First-principles data

InScF6 in #148, gap: HSE06, wavelength: 589, thickness: 500 / r2SCAN+rVV10 with independent particles and HSE06's gap, at 589 nm / refractive index at 589 nm 1.49 / birefringence at 589 nm 0.009